First-principles data

Compound & Symmetry & Theory & Result \\
\hline
orthorhombic ZrNbMoN5 & Cmc21 & r2SCAN & formation energy -0.98 eV per atom \\
hexagonal EuTiCr3As5 & P63mc & r2SCAN & volume 18.7 Å³ per atom \\
orthorhombic NbWCo2 & Pbcm & r2SCAN & formation energy -0.01 eV per atom \\
Cu2ZnSnO4 & C2/m & r2SCAN+rVV10 & volume 12.3 Å³ per atom \\